Formula & System & Method & Remark & Log10 of the net rate per site in s⁻¹, ignoring competing reactions (150 °C) & Log10 of the net rate per site in s⁻¹, ignoring competing reactions (250 °C) & Log10 of the net rate per site in s⁻¹, ignoring competing reactions (350 °C) \\
\hline
methylated a-SiO2 slab modeling SiOCH, bearing 2.8 Si-CH3 groups and 1.4 OH groups per nm² & reaction [CHO2]* + Ru(EtCp)2 → EtCp* + [CHO2]Ru(EtCp) (Ru(EtCp)2 = bis(ethylcyclopentadienyl)ruthenium) at a full inhibitor layer of HCOOH (bound by HCOOH + OH* → CHO2* + H2O; 1.4 per nm²), in-plane cell area 1.45 nm², pressure of the gas 10 Pa & transition-state theory on optB88-vdW//r2SCAN+rVV10 & not checked against measurements; from a constrained structure, not a true saddle; one patch of a glass that a learned potential made; the slab may have a lower form; with estimated vibrations & -29.4 & -24.0 & -20.3 \\